We ran ωB97M-V/SMD//B3LYP-D4 on the aqueous-phase attack of the OH⁻ ion that cleaves the Si–N bond of Si(NH₂)₂(OH)-NHSiH₃ (a cluster representing silicon nitride) (6 further explicit waters, etchant at 1 mol/L, associative path) (remark: this method missed its lab check; the change with temperature is unreliable; ωB97M-V's Si-N barriers are far below those from measured etch rates) and found that its Gibbs energy barrier at 80 °C (largest rise from the reactants or any minimum reached first) is 60.2 kJ/mol and its log10 of the Eyring rate per bond in s⁻¹ (80 °C, 1 mol/L of etchant) is 4.0.
When the etch step (*N)3Si(NH2) + HF(g) + H2O(g) → (*N)2SiF(NH2) + *NH + H2O(g) (HF breaking the Si-N back bond, with H2O as the proton's relay) on β-Si₃N₄(101̄0) (NH₂: 4.5 nm⁻², NH: 4.5 nm⁻²) (1.32 nm² cell) is calculated with RPBE//r2SCAN+rVV10 (remark: not checked against measurements), the reaction energy (from the separated reactants to the separated products) is -0.17 eV and the reaction energy (from the separated reactants to the separated products, at the best site found) is -0.45 eV.
When the point defect Ge_{Si} in Mo₃Si (trimolybdenum silicide) (Pm3̄n, cubic) is calculated with r2SCAN meta-GGA (remark: not checked against measurements), the solution energy (against bulk Ge and bulk Si) is 0.70 eV.
When the reaction C3H8(g) → CH(CH3)2* + H* (dissociative adsorption; CH(CH3)2 goes to the Al atom and H to the N atom) at two bonded surface atoms (bare Al and bare N) on clean AlN(112̄0) surface (1.07 nm² cell) is calculated with transition-state theory on RPBE//r2SCAN+rVV10 (remark: r2SCAN+rVV10 missed its lab check on barriers), the log10 of the rate of crossing the barrier in s⁻¹ (from the gas at 1 Torr, per free site, 1100 °C) is -4.1, the log10 of the rate of crossing the barrier in s⁻¹ (from the gas at 1 Torr, per free site, 1350 °C) is -3.1 and the log10 of the rate of crossing the barrier in s⁻¹ (from the gas at 1 Torr, per free site, 1600 °C) is -2.3.